formula  space group  case  theory  remark  result  experimental value
SnSiC2  Pmm2  -  GGA-PBEsol  -  density of states within about 0.2 eV of the Fermi energy 0.329 states/eV per atom; average Fermi velocity 7.242 10⁵ m/s  -
tetragonal Ag3F7Zn2  I4/mmm, no. 139  -  PET-MAD-S 1.6 (machine-learned potential)  without LO-TO splitting  highest phonon wavenumber at q = 0 (without LO–TO splitting) 479 cm^-1  -
tetragonal FePd2Rh  P4/mmm, no. 123  ↑↑↓ spin order  DFT-LDA  doubtful  total energy with respect to the ferromagnetically initialised state 32.55 meV per Fe atom  -
rhombohedral F2O2U  R-3m, no. 166  -  DFT-LDA  -  formation enthalpy -3.4 eV per atom  formation enthalpy = -3.4275 eV/atom (single crystal, 298.15 K, solution calorimetry)
rhombohedral Cl6KLiPb2  R3, no. 146  cell parameters taken from LiAgPb2Cl6  GGA-PBEsol  -  calculated electronic band gap 3.4 eV  -
ε1-Cu3Ge  -  ε_biax = -1% in the (001) plane  PET-MAD-S 1.6 (machine-learned potential)  -  volume per atom 12 Å^3/atom  -
tetragonal BaLi2O2  I41/amd, no. 141  -  WC  -  θD from elastic constants 371.2 K  -
orthorhombic AgGe2P3  Imm2, no. 44  -  HSE  -  formation enthalpy 0.0 eV per atom  -
tetragonal FeHf2In  P4/mmm, no. 123  -  r²SCAN  doubtful: it relaxed to a cell whose proportions differ from the given one's by over 8%  lowest zone-centre optic mode frequency (negative when imaginary) 77.22 cm^-1; reflectivity R(λ = 589 nm) 51.47 %; refractive index n (λ = 589 nm) 4.100; extinction coefficient at 589 nm 2.790; refractive index n (λ = 193 nm) 1.334; extinction coefficient at 193 nm 2.133  -
orthorhombic AgAuBa2In  Pmmn, no. 59  -  r²SCAN  -  calculated electronic band gap 0.0 eV  -
RbCaClBr2  Cmcm  -  PBE0  -  calculated lowest direct bandgap 6.754 eV  -
trigonal GaNb6Pd  P-3, no. 147  -  r²SCAN  -  ρ 8.861 g/cm3; mean nearest-neighbor separation 2.647 Å; lattice parameter along the a axis 7.312 Å; length of lattice vector c 8.906 Å  -